First-principles data

crystal	space group	case	method	remark	result
gas-phase dissociation GeH(NMe2) → Ge(NMe2) + H	-	-	ωB97M-V//ωB97X-D3(BJ)	not checked against measurements	0 K bond dissociation energy 2.94 eV
amorphous InGaZnO4	-	Zn atom (bonded to 4 O; to 5 O without the defect; 2.16 Å from the defect) at an O vacancy (charge 0; the missing O was bonded to 1 In, 2 Ga and 1 Zn; nearest metals Ga at 1.5 Å, Ga at 1.7 Å, Zn at 2.2 Å, In at 2.4 Å and Ga at 3.5 Å)	HSE06 on r2SCAN geometries	such values missed their lab check; a learned potential made the glass	C_Q(⁶⁷Zn) 32.9 MHz
amorphous Si3N4 with 4.3 F and 4.3 NH per nm²	-	band of the Si-F stretch of F bonded to Si (the lower in wavenumber of 2 such; 4 modes per cell), 1.2 nm² surface cell	rev-vdW-DF2	one small patch, and a learned potential made the glass	average length of the stretching bonds 1.614 angstrom
monoclinic HfO2	P21/c	Mg on Hf's site next to interstitial H, charge 0, spin 1/2, about C1 symmetry, nucleus: Mg with 6 O at 2.04 to 2.31 Å and 1 H at 2.09 Å, part of the defect, 2.56 Å from the atom with the most spin	DD-PBE0 on HSE06 geometries	this charge is never the stable one; the isotropic part lacks core polarization	²⁵Mg Fermi contact term a_iso 1.91 MHz; ²⁵Mg axial hyperfine parameter b (A∥ = a + 2b) -0.24 MHz
hydrogenated amorphous carbon with 36 atomic percent hydrogen (simulated as C96H54)	-	one Cl2 molecule, lowest-energy interstitial site of one cell, centre 1.5 Å from the nearest pristine host atom, shortest contact with the host Cl···H 2.18 Å	r2SCAN+rVV10	not checked against measurements; the glass is a bond-switching model; for the intact gas, which may also react with the glass	solution energy E_sol (gas-phase reference, negative = bound) 1.48 eV; zero-point energy correction to the solution energy 0.05 eV
initially unpassivated TiN(100) with chlorine adsorbed to an areal density of 16.8 atoms/nm²	-	reaction HCl(g) → Cl(surface) + 1/2 H2(g), 0.71 nm² supercell	rev-vdW-DF2//r2SCAN+rVV10	not checked against measurements; a rebuilt layer, which a real surface needn't reach; the slab may be too thin	mean reaction energy between zero coverage and this coverage -0.67 eV
amorphous InZnO_x (In/Zn = 5/1)	-	Zn atom (bonded to 4 O; 3.56 Å from the defect) at an O vacancy holding two H (charge +2; as one H on metal and a hydroxyl; the missing O was bonded to 4 In and 1 Zn; nearest metals Zn at 2.0 Å, In at 2.3 Å, In at 2.6 Å, In at 2.7 Å and In at 2.8 Å)	LAK on r2SCAN geometries	such values missed their lab check; a learned potential made the glass	C_Q(⁶⁷Zn) 18.8 MHz
Ta	Im-3m	Cd on a lattice site	PBEsol + defect scattering theory	-	Δρ0/c in the dilute limit 5.01 μΩ cm per at.%
gaseous 2-dimethylaminoethanol (Hdmae)	-	C atom (bonded to 3 H and N; one of 2 alike), isolated molecule	r2SCAN+rVV10	-	shortest C–H bond 1.09 angstrom; largest bonded C–H distance 1.10 angstrom; interatomic distance between bonded C and N atoms 1.45 angstrom
amorphous In-Ga-Zn oxide (In:Ga:Zn = 4:2:3)	-	Ga atom (bonded to 4 O; 3.26 Å from the defect) at an O vacancy holding two H (charge +2; as one H on metal and a hydroxyl; the missing O was bonded to 1 In, 1 Ga and 2 Zn; nearest metals Ga at 1.8 Å, Zn at 2.1 Å, In at 2.5 Å, Zn at 2.9 Å and Zn at 3.5 Å)	LAK on r2SCAN geometries	such values missed their lab check; a learned potential made the glass	C_Q(⁷¹Ga) 12.9 MHz
gas-phase dissociative electron attachment e⁻ + ZrCpCl → ZrCl⁻ + Cp	-	-	ωB97M-V//ωB97X-D3(BJ)	not checked against measurements	thermodynamic energy threshold E_thr at 0 K 3.85 eV
gaseous SiHI⁺	-	doublet, cation of: iodosilylene	ωB97X-D3(BJ)	-	zero-point vibrational energy 0.200 eV
Cl_S in a puckered GeS single layer without substrate	-	-	rev-vdW-DF2	the same atoms are lower as another defect; not checked against measurements	neutral formation energy from Cl2 gas and α-S 0.53 eV
CsCl-type RhAl with a Σ3 (11-1)/(-1-15)[1-10] asymmetric tilt grain boundary	-	-	DFT-PBEsol	not checked against measurements	γGB 1.028 J m-2
amorphous GaZnO_x (Ga/Zn = 1/5)	-	nearest metal to an H on metal at interstitial H (charge -1)	DFT-r2SCAN	such values missed their lab check; a learned potential made the glass; some sites include a lasting rearrangement of the glass; most sites probably have a lower form	site-averaged magnitude of the ⁶⁷Zn NMR quadrupolar coupling C_Q (7 such Zn sites) 20.3 MHz; minimum magnitude of the ⁶⁷Zn quadrupolar coupling constant C_Q over 7 sites where that atom is Zn 10.1 MHz; ⁶⁷Zn NMR quadrupolar coupling magnitude abs(C_Q), highest of 7 Zn sites 34.0 MHz; site-to-site variation in the absolute ⁶⁷Zn quadrupole coupling constant C_Q (1σ, 7 zinc sites) 7.5 MHz
second intermediate in the aqueous cleavage of the Si-Si bond of SiH2(OH)-Si(OH)3 (a cluster model of silicon) by HF2⁻	-	3 further explicit waters, etchant at 1 mol/L, associative path; at this point: adduct	B3LYP-D4/C-PCM	-	interatomic distance r(Si-Si) for the bond to the departing group 2.461 angstrom